formula	space group	case	method	remark	result
Cl/α-cristobalite SiO₂(101) at a coverage of 4.9 nm⁻²	-	etch step (*O)3SiCl + HCl(g) → (*O)2SiCl2 + *OH (HCl breaking the Si-O back bond), in-plane cell area of 1.63 nm²	transition-state theory on HSE06-D3(BJ)//r2SCAN+rVV10 with a ωB97M-V cluster correction	r2SCAN+rVV10 missed its lab check on barriers	log10 of the rate of passage through the TS in s⁻¹ per free site from the gas-phase reactant at 1 Torr and 25 °C -25.3; log10 of the rate of passage through the TS in s⁻¹ per free site from the gas-phase reactant at 1 Torr and 250 °C -13.6; log10 of the rate of passage through the TS in s⁻¹ per free site from the gas-phase reactant at 1 Torr and 600 °C -7.3; log base 10 of the per-second reaction rate constant of the adsorbed species at 25 °C -18.9; log base 10 of the per-second reaction rate constant of the adsorbed species at 250 °C -6.2
interstitial H near the interface of amorphous Y2O3 on amorphous SiO2	-	3.8 Å into the amorphous Y2O3 from interface 1, bonded to 1 O at charge +2, bonded to 3 Y at charge -1	r²SCAN	one site in one model; a metastable level in HSE06; the glass itself may hold the carrier; includes a wider rearrangement of the stack; the H stays a proton, with its electrons on the stack's own atoms; not converged with the cell's size; the same calculation in HSE06 missed its lab check	Et − Ev (+1/0), a-Y₂O₃ 3.40 eV
the reaction Co(iPr-amd)2* → Co(iPr-amd)* + iPr-amd* on Si-terminated CoSi2(111) precovered with 6.1 Co per nm²	-	1.49 nm² cell, iPr-amd: N,N'-diisopropylacetamidinate	optB88-vdW//rev-vdW-DF2	the same calculation in rev-vdW-DF2 missed its lab check on clean surfaces' barriers; the program warned about an electronic state; DFT didn't follow the whole path	activation energy from the adsorbed reactant 0.50 eV
diamond-cubic Ge	Fd-3m	interstitial vanadium (V, which isn't a vacancy), at the measured lattice, charge +2, spin 3/2, about Td symmetry, nucleus: V with 10 Ge at 2.58 to 2.86 Å, part of the defect and with the most spin	DD-PBE0 on HSE06 geometries	not checked against measurements	quadrupole coupling constant e²qQ/h for ⁵¹V 0.00 MHz
low-density amorphous InGaZnO₄ (5.53 g/cm³)	-	O atom (bonded to 1 In and 3 Zn; 2.79 Å from the defect) at an O vacancy with one H 4.3 Å away (charge +1; as H on metal; the missing O was bonded to 3 Ga and 1 Zn; the metals nearest to the vacant site are Ga at 2.1 Å, Zn at 2.2 Å, Ga at 2.4 Å, Ga at 2.5 Å and Ga at 3.1 Å)	r²SCAN	not checked against measurements; a learned potential made the glass; the structure isn't a minimum in HSE06; without the cell's charged background, about 0.2 eV higher per unit of positive charge; with the core hole its sign may differ	ΔEB(O 1s, initial state) with respect to the pristine-film O average 0.28 eV; O 1s BE shift (initial state only, same atom, defective minus pristine) 0.24 eV
a C vacancy near the interface of SiO2 on 4H-SiC(1-100)	-	5.6 Å into the 4H-SiC from interface 1, at a site bonded to 4 Si	TASK	one site in one model; the same calculation in HSE06 missed its lab check	defect level (-1/-2) above EV of 4H-SiC 2.40 eV
monoclinic HfO₂	-	vacancy–Ti complex (Va_O–Ti_Hf), 3-fold Hf-coordinated O site, mean distance 2.08 Å, total magnetic moment 2 μB for q = 0 and 1 μB for q = -1, metastable configuration for q = -1	HISS + one-dimensional multiphonon theory with HSE06 coupling	such values missed their lab check badly, and real capture can be far faster	direct MPE electron capture cross section at 300 K (initial charge 0) 6.4e-17 cm²
cubic BAs	F4̄3m	Sc substitutional on B (Sc_B), total magnetic moment 1 μB for q = +1 and 0 μB for q = 0	r²SCAN	it has rearranged away from the named sites; one charge would lose its carrier to a band; this method missed its lab check	(+/0) charge transition level above the VBM -0.06 eV; (+/0) charge transition level below the CBM 1.44 eV
ordered Hf₀.₅Zr₀.₅O₂	Pc	Sc–C complex (Sc_Hf–C_O), polar orthorhombic phase, Hf and Zr in alternate (001) planes, charge 0, spin 1/2, on the O site with 2 Hf and 1 Zr at a mean 2.11 Å, about C1 symmetry, nucleus: Sc with 6 O at 2.03 to 2.28 Å and 1 C at 2.26 Å, part of the defect, 2.26 Å from the atom with the most spin	DD-PBE0 on HSE06 geometries	not checked against measurements; this charge is never the stable one	scandium-45 quadrupole coupling constant (QCC) 23.9 MHz
clean (110)-oriented InP surface	-	Cl atom (in Cl3Si; bonded to Si; Cl-Si 2.06 Å; one of 2 alike) of the adsorbed product of the step Si2Cl6 → SiCl3* + SiCl3* (SiCl3 = trichlorosilyl), at a coverage of 0.68/nm²	r2SCAN ΔSCF on r2SCAN+rVV10 geometries	its lab check passed, but had no case like this; the product may have lower forms	EB(Cl 2p3/2) (adsorbate-free surface E_vac = 0, calibrated to one experimental line) 204.37 eV
Si₃Ge (P-4m2) doped with arsenic to 3.8×10²⁰ cm⁻³ (1.04% of the silicon sites)	-	ordered alloy, periodic array of neutral dopants, site beside 2 Si and 2 Ge, at the undoped r2SCAN lattice, a competing form, moved to the site beside 4 Si, site symmetry -42m	r²SCAN	not checked against measurements	ΔE relative to the preferred form with site symmetry mm2 0.05 eV; average As nearest-neighbor distance 2.432 Å; As displacement from the substitutional site 0.00 Å
wurtzite GaN	P63mc	interstitial W, charge +1, spin 1/2, about Cs symmetry, nucleus: Ga with 4 N at 1.89 to 1.98 Å and 1 W at 2.57 Å, 2.57 Å from the atom with the most spin	PBEsol on HSE06 geometries	the isotropic part lacks core polarization	A_iso(⁶⁹Ga) -20.7 MHz; dipolar hyperfine coupling T(⁶⁹Ga) (A∥ = A_iso + 2T) 2.77 MHz
the aqueous cleavage of the Si-O bond of Si(OH)3-OH by HF2⁻	-	4 further explicit waters, etchant at 1 mol/L, associative path	r2SCAN-D4/SMD//B3LYP-D4	this method missed its lab check; in ωB97M-V/SMD it lies below a neighboring minimum, so is no barrier from that side	G(TS2) − G(separated reactants) for H transfer at 25 °C 21.9 kJ/mol
Ti3SiC2	P63/mmc	Be migration by the vacancy mechanism, on Si's site, paired with a vacancy of Si	RPBE on r2SCAN geometries	not checked against measurements	solute–vacancy binding enthalpy at 0 K (positive when the pair is bound) -0.01 eV
transition state of the gas-phase abstraction MoH2Cp2 + F → MoHCp2 + HF	-	reaction path with 2S+1 = 2	ωB97X-D3(BJ)	-	magnitude of the imaginary vibrational frequency 678 cm-1; bond length d_Mo–F of the additional bond between the two reacting species 2.60 Å; Mayer bond order of the extra molybdenum–fluorine bond connecting the two reactant fragments 0.36; net Hirshfeld charge on the first reactant moiety 0.44 e; integrated spin density on the atoms of reactant 1 0.83
Mo₂C	Pbcn	S trapped at a vacancy of Mo, S in a Mo vacancy surrounded by 4 Mo and 2 C, C host atoms displaced from ideal sites, vacancy creation included, S supplied by H₂S decomposition to H₂, removed Mo to pure Mo	PBEsol on rescaled r2SCAN geometries	not checked against measurements	energy of solution ΔE_sol (ZPE not included) 2.81 eV; solution energy with zero-point vibrational energy (ZPVE) evaluated at the r2SCAN level 2.72 eV
sulfur diffusion along the Σ11 (113)[11̄0] symmetric tilt grain boundary in face-centered cubic gold	-	-	r²SCAN	this method missed its lab check	ΔE_sub of S relative to the most stable S state there 0.00 eV; relative energy of the substitutional S–vacancy pair on Au sites, referenced to the most stable S state there 0.04 eV; ΔE of the S interstitial or interstitialcy vs. the most stable S configuration there 0.58 eV
Ga-Zn-O in the amorphous phase (Ga:Zn at. ratio 2:1)	-	Ga atom (bonded to 4 O; 2.51 Å from the defect) at interstitial H (charge -1; as a hydroxyl; nearest metals Ga at 2.5 Å, Zn at 2.5 Å, Ga at 2.5 Å, Ga at 2.7 Å and Ga at 2.8 Å)	r²SCAN	not checked against measurements; a learned potential made the glass; metals trap two of the electrons; without the cell's charged background, about 0.2 eV higher per unit of positive charge; with the core hole its sign may differ	ΔEB(Ga 1s, initial state) with respect to the pristine-film Ga average -0.01 eV; Ga 1s BE shift (initial state only, same atom, defective minus pristine) 0.09 eV
H₃O⁺-promoted hydrolysis of the Si–N bond of the Si3N4 model cluster Si(OH)₃-NHSiH₃ in water	-	plus 4 explicit H2O, etchant conc. 1 M, proceeding associatively	r2SCAN-D4/SMD//B3LYP-D4	this method missed its lab check	complexation free energy at 25 °C (reactant complex minus separated reactants) 15.4 kJ/mol; first transition-state free energy referenced to the reactants at infinite separation (silicon–oxygen bond formation, 25 °C) 32.3 kJ/mol; G(first intermediate, adduct) − G(separated reactants) at 25 °C 9.4 kJ/mol; ΔG of the second intermediate vs. separated reactants (adduct, 25 °C) 21.7 kJ/mol; TS3 free energy vs. free reactants (Si-N bond rupture, 25 °C) 26.6 kJ/mol; ΔG(separated reactants → product complex) at 25 °C -39.1 kJ/mol
CF(ads) on bare monoclinic-phase ZrO₂(1̄11)	-	molecular adsorbate, areal density 0.75 nm⁻²	ωB97M-V//r2SCAN+rVV10	not checked against measurements; at best metastable, as a reacted form is lower in r2SCAN+rVV10; a bond of the surface opens	adsorption energy E_ads (negative = exothermic) -2.29 eV
4H-SiC	P6₃mc	Ti–O complex (Ti_Si–O_C), 4H polytype, charge +1, spin 1/2, on the hexagonal site of C and the quasi-cubic site of Si, about Cs symmetry, nucleus: Si with 3 C at 1.83 to 1.86 Å and 1 O at 1.92 Å, 3.04 Å from the atom with the most spin	r2SCAN on HSE06 geometries	-	∫(ρ↑ − ρ↓) dV over the atom's Voronoi cell 0.009 electrons
gaseous CoCp(SMe2)⁺	-	quartet, cation of: (cyclopentadienyl)(dimethyl sulfide)cobalt	ωB97X-D3(BJ)	-	ZPE correction 4.438 eV
H elimination from adsorbed SiH₃N(CH₃)₂ to adsorbed SiH₂N(CH₃)₂ on Si-terminated PtSi(011) (lattice axes b < a < c) carrying 5.1 F/nm²	-	A = 1.58 nm²	harmonic transition-state theory on RPBE//rev-vdW-DF2	the surface itself rearranges; the layer rearranges into a higher form than its reference, and a lower one may exist; DFT didn't follow the whole path; may be too fast, as any rise to the separated fragments isn't counted	decadic logarithm of the forward rate coefficient in s⁻¹ at 200 °C 0.9; decadic logarithm of the forward rate coefficient in s⁻¹ at 300 °C 2.7; decadic logarithm of the forward rate coefficient in s⁻¹ at 400 °C 4.1
hydroxylated α-Al₂O₃ (0001) facet with bridge-bonded OH at a surface concentration of 15.3/nm²	-	surface O atom (bonded to H and 2 Al, and to Zr of the adsorbate; level with the adsorbate-free surface's top heavy atom) beside the adsorbed product of the step O-H* + O-ZrCl3* → (O)2ZrCl2* + HCl (earlier: ZrCl4 binds at O-H and loses Cl as HCl), at a coverage of 0.73/nm²	r2SCAN on r2SCAN+rVV10 geometries	the product may have lower forms	Bader charge of O with the core hole (hole charge included) -0.92 e
a-In₂O₃	-	O atom (bonded to 3 In; 2.44 Å from the defect) at an O vacancy (charge +2; the missing O was bonded to 3 In; nearest metals In at 2.1 Å, In at 2.2 Å, In at 2.4 Å, In at 2.8 Å and In at 3.3 Å)	HSE06 on r2SCAN geometries	such values missed their lab check; a learned potential made the glass	C_Q(¹⁷O) 6.02 MHz
Ni at the (21-31) twin boundary in hcp Ru	-	substituting for Ru 1.3 Å from the boundary plane, one solute atom per 0.93 nm²	r²SCAN	this method missed its lab check	impurity segregation energy with respect to the substitutional position in bulk Ru (negative = attractive) -0.55 eV
Ir	Fm3̄m	randomly placed Ge atoms on Ir sites, 2.9 defects per 100 lattice sites	r2SCAN on PBEsol geometries	-	approximate Ir share of the projected DOS at the Fermi level 100 %; approximate Ge share of the projected DOS at the Fermi level 0.0 %
the reaction Ru(acac)2* → Ru(CH3C(O)CHC(CH2)O)(acac)* + H* on Al/Ru-terminated RuAl(110)	-	acac: acetylacetonate	harmonic transition-state theory on optB88-vdW//rev-vdW-DF2	the same calculation in rev-vdW-DF2 missed its lab check on barriers	decadic logarithm of the forward rate coefficient in s⁻¹ at 200 °C 9.8; decadic logarithm of the forward rate coefficient in s⁻¹ at 300 °C 10.6; decadic logarithm of the forward rate coefficient in s⁻¹ at 400 °C 11.1; log10 of the backward rate constant in site⁻¹ s⁻¹ at 300 °C and unit coverages 10.8
Br at the Σ5 (310)[001] symmetric tilt grain boundary in bcc Mo	-	substituting on the most compressed Mo site, one solute atom per 0.78 nm²	r²SCAN	this method missed its lab check	impurity segregation energy with respect to the substitutional position in bulk Mo (negative = attractive) -0.29 eV
CH₂CHCHC(a) → CHCHCHC(a) + H(a) on the Pt(111) facet	-	-	optB88-vdW//rev-vdW-DF2	the same calculation in rev-vdW-DF2 missed its lab check	activation energy from the adsorbed reactant 0.85 eV
an O vacancy with added 2 H near the interface of SiO2 on GaN(1-100)	-	0.7 Å into the amorphous SiO2 from interface 1	r²SCAN	one site in one model; this method missed its lab check	relaxed N-H bond length, charge +2 1.021 Å; harmonic N–H stretching wavenumber in charge state +2 3442 cm-1; N-H stretching-mode wavenumber including anharmonicity, charge state +2 3297 cm-1; harmonic N–D stretching frequency, charge state +2 2515 cm-1; anharmonic N-D stretching frequency, charge state +2 2437 cm-1
a shorted capacitor of tetragonal (P4mm) BaTiO3 (001) between Pt(001) electrodes	-	17 cation planes thick, ending in BaO, fcc Pt strained to fit the film, abrupt single-domain model, with La in place of all the outermost cations at its top interface, polarized away from the top interface, reached by spontaneous reversal from the opposite polarity	PBEsol on r2SCAN+rVV10 geometries	not checked against measurements	out-of-plane electric field in the film (negative when opposite to the polarization) 0.4 MV/cm